Calculated properties

* TiTaO4 in Pmn21, -2% biaxial strain in the (100) plane: PBE magnetic moment per atom 0.11 Bohr magnetons per atom